[Te(H2PO4)(OH)3(H2O)] in aqueous solution (square pyramidal, singlet, ligand bound by 1 phosphoryl O, protonated at phosphoryl O ×2; ligand, in any protonation state: phosphate) was studied in B3LYP-D4/C-PCM with 12 explicit outer waters, where its average Te–O(phosphoryl) bond length equals 2.250 Å, its mean Te–OH bond distance equals 1.990 Å, its mean Te–O(water) bond distance equals 2.613 Å, its nHB donated to outer-shell waters equals 5 and its no. of H-bonds accepted from outer H₂O equals 5.